Simulation summary

crystal  system  theory  remark  0 K dissociation energy [eV]
gas-phase dissociation SeMe(NEt2)⁻ (in loosely held pieces) → SeMe⁻ + NEt2  -  ωB97M-V//ωB97X-D3(BJ)  not checked against measurements  0.45
gas-phase dissociation NbF4(NHtBu)⁺ → NbF4⁺ + NHtBu  -  ωB97M-V//ωB97X-D3(BJ)  not checked against measurements; the ion is at best metastable  2.52
the gas-phase dissociation Fe(iPr-amd)2⁻ → Fe(iPr-amd)⁻ + iPr-amd  iPr-amd: N,N'-diisopropylacetamidinato  ωB97M-V//ωB97X-D3(BJ)  not checked against measurements; more diffuse functions might bind the anion more; the ion is at best metastable  3.58
the gas-phase dissociation MgCpPh⁺ → MgCp⁺ + Ph  -  ωB97M-V//ωB97X-D3(BJ)  not checked against measurements  1.92
gas-phase dissociation Co(acac)(C2H4)⁺ → Co(C2H4)⁺ + acac  acac: acetylacetonato  ωB97M-V//ωB97X-D3(BJ)  not checked against measurements  4.18